Simulation summary

LiScS2 (Pmmn) by r2SCAN+rVV10 => ρ 2.70 g/cm³, energy relative to the most stable decomposition products 28 meV atom⁻¹, atomisation energy per atom 5.01 eV atom⁻¹
Ti3Si2B2 (P-6m2) by r²SCAN => magnetization M 0.00 Bohr magnetons per atom
YIn(BO3)2 (R-3), Be on B's site by r2SCAN, against HSE06's band edges => acceptor charge transition level referenced to the VBM 1.56 eV, trap depth of the deepest defect level, relative to the nearest band edge 1.56 eV
Ta33Zn7 (P2_1/m) by r²SCAN => magnetization M 0.00 Bohr magnetons per atom
CsGdIr4Si4 (P4/mmm) by r²SCAN => ρ 9.49 g/cm³, atomisation energy per atom 6.01 eV atom⁻¹, DOS at EF 0.301 per eV per atom
BaNb8O14 (Pbam) by r²SCAN => average volume per atom 12.5 A^3/atom
CsBa3Ge4 (Pmmn) by r²SCAN => bulk modulus B 24 GPa
Li3Tl2Cd6InTe4Se8 (P2), (101) surface by r2SCAN+rVV10 => specific surface energy 0.44 J/m²
stillwellite-type barium borophosphate by G₀W₀@r2SCAN => theoretical G₀W₀ quasiparticle band gap 9.01 eV
NiTi(PO4)2 (P21/c) by r2SCAN+U (remark: the magnetic order is undecided) => magnetization M 0.00 Bohr magnetons per atom
La2Ni2S (R-3m) by r²SCAN => formation enthalpy -1.11 eV atom⁻¹
PrNiGa (Pnma) by r²SCAN => G-modulus 30 GPa, Young's modulus (Y) 81 GPa